Computed values

LDA run on elemental tin(110) surface in No. 205, 6.4 Å film (remark: doubtful: it includes the strain energy of another functional's geometry) finished: surface energy = 0.4 J/m2; vs observed: Sn (I41/amd): mean surface energy 0.685 J/m² (in Sn vapour, wire stretching)
GGA-PBEsol run on TaWGeSi3 in No. 99, vanadium on the W site, 1 in 4 finished: substitution energy = -0.3 eV
HSE12s run on calcium rhodium aluminum silicide Ca2Rh4AlSi3 in No. 21, In_Si (4-fold site), 1 in 9 finished: density of states within about 0.4 eV of the Fermi level = 0.326 states/eV per atom
r²SCAN run on Ti2Co2Cu2GaAl in No. 115, neutral Va_Ti (site 1 of 2), 32-atom cell finished: density of states within about 0.4 eV of the Fermi level = 0.715 states/eV per atom
r²SCAN run on MnFe6Ge6 in P6/mmm finished: net magnetic moment = 1.3 μB/atom
evGW0@r2SCAN run on iridium rhodium phosphide IrRh3P8 in No. 1 finished: onset of strong absorption (10 per μm) = 1.930 eV, reflectance at 589 nm = 43.68 %, refractive index at 589 nm = 4.787, extinction coefficient at 589 nm = 0.713, refractive index at 193 nm = 2.013, extinction coefficient at 193 nm = 2.557
TM run on Hf8Al2C3N3 in No. 164, O_N (site 2 of 2), 1 in 9 (remark: doubtful: it includes the strain energy of another functional's geometry) finished: substitution energy = -0.8 eV
GGA-PBEsol run on Pd8Cu intermetallic, (110) slab, about 12 Å thick ({100} on the underlying cubic axes) finished: lattice constant a = 3.848 Å, lattice constant b = 11.54 Å, mean distance to the nearest neighbour = 2.665 Å, height between the outermost atoms = 9.506 Å
HSE06 run on CoAs2O6(11-20) surface in No. 162, 9.6 Å film (remark: not the ground state) finished: electron affinity = 4.8 eV
r2SCAN+rVV10 run on Sr4GeTeI2 in P2/m, Sb substituting for Ge, 1 in 4 finished: substitution energy = -1.2 eV
r²SCAN run on magnesium titanium nitride MgTi4N5 in No. 71, neutral N_i, 50-atom cell, from the pure elements finished: formation energy = 4.2 eV
r²SCAN run on Ga3AlP2As2 in Fmm2, neutral As vacancy, 32-atom cell finished: net spin moment of the cell = 1 μB, largest spin moment on one atom = 0.103 μB